Calculated properties

compound; symmetry; case; theory; remark; result
one W ad-atom on W(110) covered by 1.0 ML of pseudomorphic Nb; -; -; r2SCAN+rVV10; "functionals disagree on its spin; the added element's arrangement is assumed"; "shortest interatomic distance to Nb at the top of the lowest hopping barrier 2.43 Å; saddle-point height over the outermost atom of the clean surface, lowest-energy hopping path 1.89 Å; net atomic charge from Bader analysis at the saddle of the easiest hop -0.59 e; adatom spin moment magnitude (Hirshfeld) at the lowest-barrier hopping saddle point 0.35 μB"
gas-phase ion-pair formation e⁻ + TaCl4(NEtMe) → TaCl3(NEtMe)⁺ + Cl⁻ + e⁻; -; -; ωB97M-V//ωB97X-D3(BJ); not checked against measurements; thermochemical onset at 0 K 6.56 eV
clean (0001) surface of ruthenium; -; "reaction [C6H17N2Si]* + Hf(NEtMe)4 → NEtMe* + [C6H17N2Si]Hf(NEtMe)3* (Hf(NEtMe)4 = tetrakis(ethylmethylamido)hafnium) at a full inhibitor layer of bis(dimethylamino)dimethylsilane (bound by SiMe2(NMe2)2 → SiC6H17N2* + ½ H2; 1.9 per nm²), less one molecule per cell,, 1.57 nm² cell"; r2SCAN+rVV10; "not checked against measurements; from a constrained structure, not a true saddle"; "transition-state energy relative to the separated reactants 1.36 eV; activation energy from the adsorbed state 2.79 eV"
low-density non-crystalline InGaZnO₄ (mass density 4.75 g/cm³); -; "O atom (bonded to 3 In; 3.84 Å from the defect) at interstitial H (charge +1; as a hydroxyl; nearest metals Ga at 2.6 Å, In at 2.8 Å, Ga at 2.9 Å, Zn at 3.0 Å and Zn at 3.4 Å)"; LAK on r2SCAN geometries; "such values missed their lab check; a learned potential made the glass"; ¹⁷O quadrupole coupling constant (C_Q) 4.87 MHz
isolated As⁰–Xe⁰ atom pair; -; lowest electronic state found, spin-unrestricted; scalar-relativistic r2SCAN; -; "expectation value of the total spin-squared operator S² at r = 2.2 Å 0.76; expectation value of the total spin-squared operator S² at r = 2.4 Å 0.76; expectation value of the total spin-squared operator S² at r = 2.6 Å 3.75; expectation value of the total spin-squared operator S² at r = 2.8 Å 3.75; expectation value of the total spin-squared operator S² at r = 3 Å 3.75; expectation value of the total spin-squared operator S² at r = 3.25 Å 3.75"
In-Ga-Zn oxide (amorphous, 1:3:2 metal atomic ratio); -; "Ga atom (neighbours O at 1.82, 1.87 and 1.90 Å; H at 1.73 Å; nearest metal Ga at 2.59 Å; 1.63 Å from the defect) at an O vacancy holding one H (charge 0; as H on metal; the missing O was bonded to 2 Ga and 1 Zn; nearest metals Ga at 1.6 Å, Ga at 1.9 Å, Zn at 2.2 Å, Ga at 3.2 Å and Ga at 3.3 Å)"; LAK on r2SCAN geometries; "not checked against measurements; a learned potential made the glass; the isotropic part lacks core polarization; this form is never the stable one in HSE06"; "⁶⁹Ga isotropic hyperfine coupling constant 101 MHz; smallest-magnitude ⁶⁹Ga A-tensor principal value 70.0 MHz; principal value of A(⁶⁹Ga) with the second-largest magnitude 72.0 MHz; largest-magnitude principal value of the ⁶⁹Ga hyperfine tensor 163 MHz"
GaSb; F4̄3m; "perfect 60° dislocation, Burgers vector 1/2⟨110⟩, line along ⟨110⟩, glide plane (111), core structure: Ga core: glide set, with a 5/7 ring and a single period; Sb core: glide set, with a 5/7 ring and its core atoms paired along the line, dipole array with cores 21 Å apart"; dielectric-dependent r2SCAN hybrid on r2SCAN geometries; not checked against measurements; total dislocation energy per unit length, core plus elastic, averaged over the Ga and Sb cores 0.811 eV/Å
gaseous Zn(allyl)Me; -; name: (allyl)(methyl)zinc; binary-encounter-Bethe (BEB) theory on Hartree-Fock orbitals with an ωB97M-V threshold; not checked against measurements; "total electron-impact ionization cross section at the peak 13.5 Å²; electron energy E_max at peak ionization cross section 74 eV"